With r2SCAN+rVV10, we obtain for a random solid solution of Hf₀.₂₅Zr₀.₇₅Se₃ (space group P2₁/m) a volume of 24.0 Å³/atom.
Calculations on the (100) face of Mo₃BaO₁₀ (space group P2₁/c) (terminated by 2 O over O) with DFT-r2SCAN yield a surface energy of 0.22 J/m2.
With DFT-r2SCAN, we obtain for the (111) face of Cu₅O₁₀As₂ (space group P1̄) (terminated by O over O) a surface energy of 0.57 J/m2.
With PBE0, we obtain for Si on Hf's site next to Si on Hf's site in HfZrO4 (space group Pc) (an ordered alloy) (remark: the host may rearrange around Si_Hf–Si_Hf(+2)) a transition level above valence band (+2/+1) of 1.12 eV.
With r2SCAN+rVV10, we obtain for a neutral selenium monovacancy in SrSe₃ (space group P4̄2₁m) (site 4e at 0.2 0.7 0.49, Se-rich) a unrelaxed formation energy of 1.32 eV and a change of net moment of 0.0 μB.
With r2SCAN with HSE06 band edges, we obtain for hydrogen at an interstitial site in clinocervantite (SbO₂) (in the growth that favours it most) a formation energy with Fermi level in mid gap of 0.28 eV.
With DFT-HSE06, we obtain for carbon substituting for oxygen in corundum-type In₂O₃ (space group R3̄c) (remark: further charges may be stable) a transition level above valence band (+4/+3) of 2.01 eV, a transition level below conduction band (+4/+3) of 0.73 eV, a transition level above valence band (+3/+2) of 2.49 eV, a transition level below conduction band (+3/+2) of 0.25 eV, a transition level above valence band (+2/+1) of 2.66 eV and a transition level below conduction band (+2/+1) of 0.07 eV.
Calculations on a neutral dysprosium monovacancy in Zn₂Dy (space group Imma) (Dy-rich) with DFT-r2SCAN yield a unrelaxed formation energy of 3.18 eV.